LDA predicts that Hg2SnGeAs4 (I-4) has a formation energy of 0.01 eV per atom.

r²SCAN gives RuW3 (Pm-3n, #223) a density of 17.46 g/cm³, a mean distance to the nearest neighbour of 2.568 Å, a lattice constant a of 4.988 Å and a mean distance from the W site to its 14 nearest neighbours of 2.898 Å.

HSE06 predicts that Al3CoSi2Y3 (P-62m, #189) (remark: without LO-TO splitting) has a highest zone-center phonon frequency of 337 cm⁻¹.

HSEsol gives InN4ScY2 (P4/mmm, #123) ((001) in-plane biaxial strain of -1.5%) a computed smallest direct gap of 0.905 eV.

r²SCAN gives ordered Ru2Ge0.5Si0.5 (P4/mmm, #123) (fixed Pt4GeSi cell) a mean distance to the nearest neighbour of 2.470 Å and a mean distance from the Ru site to its 4 nearest neighbours of 2.508 Å.

HLE17 gives HfTiNbGe (P4mm) (on the lattice of HfTiNbSn) a density of states within about 0.2 eV of the Fermi level of 0.909 states/eV per atom and a mean Fermi velocity of 2.907 10⁵ m/s.

PET-OMat-S (machine-learned potential) predicts that Au2NbV (P4/mmm, #123) ((110) in-plane biaxial strain of +0.75%) has a volume of 16.8 Å³ per atom.

r²SCAN predicts that TiW (Cmmm) has a bulk modulus of 206 GPa.

r2SCAN+SOC gives F6NaRu (P312, #149) a net magnetic moment of 0.37 μB per atom.

optB86b-vdW predicts that Ag2HgGeS4 (I-42m) (-3% biaxial strain in the (001) plane, other dimensions held) has a computed smallest direct gap of 0.351 eV.

PBEsol gives Br5FrK4 (Immm, #71) (+2.4% axial strain in the [010] direction) (remark: without LO-TO splitting) a highest zone-center phonon frequency of 140 cm⁻¹.

r2SCAN+rVV10 gives FeGaNbNi (I-4m2, #119) a density of states within about 0.4 eV of the Fermi level of 0.373 states/eV per atom, a spin polarisation near the Fermi level of 20.85 % and a largest spin moment on one atom of 1.501 μB.